Calculated properties

## lanthanum copper oxide (LaCu2O4) in I41/a, V_Cu^0, 28-atom cell
HSEsol results
net spin magnetic moment per cell: 1 Bohr magnetons
largest atomic spin magnetic moment: 0.676 Bohr magnetons

## InGaS2Se in Cm
PBEsol results
elastic Debye temperature θ_D: 210.0 K

## magnesium boride (MgB) in R-3m, (11-20)-oriented surface, 4.7 Å film
PBEsol results
remark: doubtful
near-Fermi-level density of states (DOS, window half-width ≈ 0.2 eV): 0.465 states/eV per atom

## Mg2La3Pt2AuIn in Amm2
MACE-MPA-0 (machine-learned potential) results
heat of formation: -0.9 eV per atom

## ScTi2Ga4 in I4/mmm
PBEsol results
near-Fermi-level density of states (DOS, window half-width ≈ 0.4 eV): 0.793 states/eV per atom

## SrZn2Al2, (100) film, about 8 Å thick (on the ordered crystal's own axes), with In for the outermost Al
PBEsol results
calculated band gap: 0.0 eV

## La-Rh-In compound La2Rh2In3 in C2/m, (100)-oriented surface, 14.1 Å film
r²SCAN+SOC results
work function φ: 3.3 eV

## stannite-type Cu2CdSnTe4, Ti_Cd, 1 in 4
r2SCAN results
remark: doubtful: the moment doesn't fit the electron count, so bands are partly filled on this k-mesh
net spin magnetic moment per cell: 0.518 Bohr magnetons
largest atomic spin magnetic moment: 0.680 Bohr magnetons

## HfSn3S8 in Pm, neutral S vacancy (site 4 of 8), 24-atom cell, from the pure elements
PBEsol results
remark: doubtful: it includes the strain energy of another functional's geometry
formation energy: 1.3 eV

## strontium zirconium palladium telluride (SrZrPdTe3) in P21/m
PBEsol results
remark: without LO-TO splitting
top zone-centre optical mode: 226 1/cm

## HgGaSbTe in R3m, (11-20)-oriented surface, 6.6 Å film
r²SCAN+D3(BJ) results
ionization potential: 5.0 eV

## Ag-Sn compound AgSn in I4/m, (101)-oriented surface, 8.9 Å film
PBEsol results
work function φ: 4.3 eV